## Ga2CuV in P4/mmm, substitutional Pd on the Cu site, 1 of 8 replaced
HSE06 results
DOS near EF (about ±0.4 eV): 0.268 states/eV per atom